| crystal | symmetry | system | method | remark | result |
|---|---|---|---|---|---|
| InGaSb2 | P3m1 | (0001)-plane biaxial strain: -2% | PBE+D3 | - | energy relative to the unstrained cell 8.108 meV/atom; mean in-plane stress, positive in tension -2.072 GPa |
| HfTiN2O | Cm | +3.38% shear strain between [100] and [010] | MACE-MPA-0 (machine-learned potential) | - | energy relative to the unstrained cell 4.778 meV/atom; shear stress 4.062 GPa |
| MgZn2O3 | P-3m1 | (0001)-plane biaxial strain: +1.5% | rigid-ion Morse (force field) | - | energy relative to the unstrained cell 4.707 meV/atom; mean in-plane stress, positive in tension 5.323 GPa |
| CsSnClI2 | Pmmm | (001)-plane biaxial strain: +0.5% | SevenNet-0 (machine-learned potential) | - | energy relative to the unstrained cell 0.180 meV/atom; mean in-plane stress, positive in tension 0.129 GPa |
| AlVSe4 | I-4 | (001)-plane biaxial strain: -2.4% | DFT-PBEsol | - | energy relative to the unstrained cell 3.026 meV/atom; mean in-plane stress, positive in tension -0.768 GPa |
| WMoS4 | R3m | (0001)-plane biaxial strain: +1% | PET-OMat-S+D3(BJ) (machine-learned potential) | - | energy relative to the unstrained cell 2.943 meV/atom; mean in-plane stress, positive in tension 2.615 GPa |
| wurtzite InN | P63mc | +2.4% biaxial strain in the (0001) plane, other dimensions held | DFT-PBE | - | energy relative to the unstrained cell 15.41 meV/atom; mean in-plane stress, positive in tension 6.260 GPa |
| Sc2GaAlN4 | P3m1 | (0001)-plane biaxial strain: +0.8% | CHGNet 0.3.0 (machine-learned potential) | - | energy relative to the unstrained cell 1.057 meV/atom; mean in-plane stress, positive in tension 1.606 GPa |
| pre-perovskite PbTiO3 | - | (110)-plane biaxial strain: -2.25% | DFT-PBE | - | energy relative to the unstrained cell 8.069 meV/atom; mean in-plane stress, positive in tension -3.877 GPa |
| chalcopyrite BeGeP2 | - | under uniaxial strain of +3% in the [001] direction | SCAN | - | energy relative to the unstrained cell 6.719 meV/atom; uniaxial stress, positive in tension 4.230 GPa |
| InGa2AlO6 | Cm | under biaxial strain of +1.5% in the (100) plane, other dimensions fixed | SevenNet-l3i5 (machine-learned potential) | - | energy relative to the unstrained cell 5.875 meV/atom; mean in-plane stress, positive in tension 5.246 GPa |
| Bi2S3 | - | atomically thin sheet, ε_biax = +2.4% in plane | rSCAN | - | energy relative to the unstrained cell 9.273 meV/atom; mean in-plane stress, positive in tension 2.197 N/m |
| Cd2Zn6S5Se3 | P3m1 | under biaxial strain of +1.5% in the (11-20) plane, other dimensions fixed | MACE-MPA-0 (machine-learned potential) | - | energy relative to the unstrained cell 4.207 meV/atom; mean in-plane stress, positive in tension 1.895 GPa |
| Pt2SSe3 | Cm | -1.6% biaxial strain in the (100) plane | PBE+D3(BJ) | - | energy relative to the unstrained cell 6.365 meV/atom; mean in-plane stress, positive in tension -3.244 GPa |
| MgCdSn2O6 | R3 | (0001)-plane biaxial strain: -1% | SevenNet-l3i5 (machine-learned potential) | - | energy relative to the unstrained cell 2.401 meV/atom; mean in-plane stress, positive in tension -3.104 GPa |
| HfZr2TaO8 | P-4m2 | (100)-plane biaxial strain: -3% | DFT-PBEsol | - | energy relative to the unstrained cell 21.83 meV/atom; mean in-plane stress, positive in tension -10.81 GPa |
| MgAl3 | Cmmm | (001)-plane biaxial strain: +3% | PBE+D4 | doubtful | energy relative to the unstrained cell 9.781 meV/atom |
| cubic BaTiO3 | - | uniaxial ε_[001] = +2%, ε_⊥ = 0 | rigid-ion Morse (force field) | - | energy relative to the unstrained cell 3.409 meV/atom; uniaxial stress, positive in tension 4.124 GPa |
| W3MoS3Se5 | Cm | under biaxial strain of +1.6% in the (100) plane, other dimensions fixed | PBE+D3(BJ) | - | energy relative to the unstrained cell 7.244 meV/atom; mean in-plane stress, positive in tension 3.851 GPa |
| Cs3RbF4 | Cmmm | under uniaxial strain of +1.5% in the [100] direction | DFT-PBE | - | energy relative to the unstrained cell 0.516 meV/atom; uniaxial stress, positive in tension 0.362 GPa |
| gamma-TiCu | - | (100)-plane biaxial strain: +1% | DFT (r2SCAN) | doubtful: it includes the strain energy of another functional's geometry | energy relative to the unstrained cell -0.476 meV/atom |
| WMo3Te8 | Imm2 | under uniaxial strain of +1.2% in the [001] direction | rev-vdW-DF2 | - | energy relative to the unstrained cell 1.261 meV/atom; uniaxial stress, positive in tension 1.386 GPa |
| MoSe2 | - | atomically thin sheet, ε_biax = +1% in plane | revPBE | - | energy relative to the unstrained cell 2.404 meV/atom; mean in-plane stress, positive in tension 1.163 N/m |
| MgZn4O5 | P3m1 | (0001)-plane biaxial strain: +0.5% | DFT-PBEsol | - | energy relative to the unstrained cell 0.326 meV/atom; mean in-plane stress, positive in tension 1.052 GPa |